Q: What does r²SCAN give for IrYAs (P-62m, hexagonal)?
A: The average Bader volume of Y is 14.2 Å3, the average Bader volume of Ir is 21.3 Å3 and the average Bader volume of As is 19.3 Å3.

Task: estimate the HSE06 result for RbSbH2Cl8 (P-1, triclinic).
Answer: computed E_gap 3.39 eV